## amorphous InGaZnO4 quenched at 3 K/ps, O atom (neighbours Ga at 1.85 Å (which has 4 O), In at 2.09 Å (6 O), In at 2.20 Å (6 O)), sample 4, generated by quenching, no defect introduced, smeared by 1 eV, energy axis anchored to the peak position measured for ZnO
LAK with a full core hole on r²SCAN geometries results
remark: such values missed their lab check; a learned potential made the glass
O K-edge absorption onset at a cross section of 0.25 Mb: 531.53 eV
center of mass of the O K-edge XAS spectrum between 528 and 548 eV: 538.62 eV
oxygen K-edge absorption peak energy (1st of 4 peaks): 533.1 eV
O K-edge photoabsorption peak location (no. 2 of 4): 536.6 eV
oxygen K-edge NEXAFS peak position (3rd peak out of 4): 543.5 eV
4th peak energy in O K-XANES (of 4 peaks): 545.9 eV